Mg4RhAg (space group P4/mmm), Li substituting for Ag, 1 in 4 by PET-OMat-S (machine-learned potential) -> substitution energy E$_{sub}$ 0.27 eV
hardystonite (Ca$_2$ZnSi$_2$O$_7$), Bi$_{Zn}$, 1 in 4 by r2SCAN (remark: doubtful: two programs disagree under PBEsol) -> substitution energy E$_{sub}$ 4.29 eV
L12 TiIr$_3$, Pt$_{Ti}$, 1 in 8 by HSE06 -> substitution energy E$_{sub}$ 4.31 eV
In2AlSb3 (space group P1), Si substituting for Sb (next to 3 Al, 1 In and 2 Sb), 1 in 18 by HSE06 (remark: doubtful: it includes the strain energy of another functional's geometry) -> substitution energy E$_{sub}$ 0.76 eV
Ti$_2$Ni (space group No. 227), Ag$_{Ni}$, 1 in 8 by r2SCAN+rVV10 -> substitution energy E$_{sub}$ 1.38 eV
CdI2-type HfTe$_2$, Pb$_{Hf}$, 1 in 9 by BEEF-vdW -> substitution energy E$_{sub}$ 2.60 eV
RhAgTe$_4$ (space group No. 10), Cd$_{Ag}$, 1 in 4 by HSE06 (remark: doubtful: it includes the strain energy of another functional's geometry) -> substitution energy E$_{sub}$ -0.33 eV
Ti$_5$In$_2$ (space group No. 12), Cd$_{In}$, 1 in 8 by LDA (remark: doubtful: it includes the strain energy of another functional's geometry) -> substitution energy E$_{sub}$ 0.46 eV
AuCu2Zn (space group Pmm2), In substituting for Zn, 1 in 8 by PBEsol -> substitution energy E$_{sub}$ 0.47 eV
Rb2Sb2SSe3 (space group P1), Br substituting for Se (site 2 of 3), 1 in 12 by HSE06 -> substitution energy E$_{sub}$ -0.18 eV
L21 FeCo$_2$Ga, W$_{Ga}$, 1 in 8 by PET-OMat-S (machine-learned potential) -> substitution energy E$_{sub}$ 1.51 eV
Ti$_6$PdIn (space group No. 200), Co$_{Pd}$, 1 in 4 by HSE06 -> substitution energy E$_{sub}$ 2.00 eV
ScAl3N4 (space group P3m1), Si substituting for Al (site 4 of 6), 1 in 18 by PBEsol -> substitution energy E$_{sub}$ 1.60 eV
Sr$_3$Au$_2$ (space group No. 148), In$_{Au}$, 1 in 12 by SOGGA (remark: doubtful: it includes the strain energy of another functional's geometry) -> substitution energy E$_{sub}$ 0.87 eV
HfPtSi (space group No. 62), As$_{Si}$, 1 in 8 by LDA (remark: doubtful: it includes the strain energy of another functional's geometry) -> substitution energy E$_{sub}$ 0.82 eV
UB$_2$C (space group No. 166), P$_{C}$, 1 in 6 by MACE-MPA-0 (machine-learned potential) -> substitution energy E$_{sub}$ 1.52 eV